Simulation summary

r2SCAN+rVV10 predicts that MgZn2As2 [#164] has an energy of formation of -0.43 eV/atom.
r2SCAN+rVV10 predicts that KDyTe2 [#166] has a lattice thermal conductivity in its best direction at 300 K by the Boltzmann equation in r2SCAN of 3.65 W/(m K).
r2SCAN+U gives Cr3Rh2O12 [#14] an energy of formation of -1.43 eV/atom.
r2SCANh predicts that ordered ZnZr0.25Ti0.75N2 [#156] has an electronic permittivity of 8.90, a lowest optical vibration at Γ of -45 cm⁻¹ and a highest vibration at Γ, with the longitudinal shift of 756 cm⁻¹.
DFT (r2SCAN) gives YZr4N6 [Cmcm] an energy of formation of -1.92 eV/atom.
DFT (r2SCAN) gives the (21-30) facet of D019 Fe3Sn [#194] a surface energy of 1.38 J/m2.
DFT (r2SCAN) predicts that RaSiO3 [C2/c] has a calculated band gap of 4.70 eV.
hybrid DFT (HSE06) gives Cs2Nd2(SeO3)(TeO3)I4 [#1] (remark: 4f levels left out) a calculated band gap of 4.06 eV.
r2SCAN+rVV10 predicts that the (111) facet of PbBi2Te4 [#15] has a surface energy of 0.36 J/m2.
DFT (r2SCAN) gives Cs3SrSiSe2S2I [#14] a net moment of 0.00 μB/atom.
DFT (PBEsol) predicts that the (0001) facet of Y4NiRh2Pd [#166] (spin-restricted) has a work function of 3.29 eV.
DFT (r2SCAN) predicts that Ni3BeZn2 [#123] has a density of 8.25 g/cm³, an energy above competing phases of 8 meV/atom, a cohesive energy of 3.77 eV/atom and a states at Fermi level of 0.26 per eV per atom.
r2SCAN+U gives double perovskite Ca2FeWO6 [#14] an energy of formation of -2.68 eV/atom.
In experiments on PdS2 (Pbca), the formation enthalpy is -19.4 kcal/mol, or -0.28 eV/atom (298 K). HSE06+D3 gives PdS2 [P-3m1] an energy of formation of -0.20 eV/atom.
DFT (r2SCAN) predicts that the (301) facet of TlGaTe2 [#140] has a surface energy of 0.23 J/m2.
DFT (r2SCAN) gives Ta2WRu [#225] a bulk modulus of 268 GPa.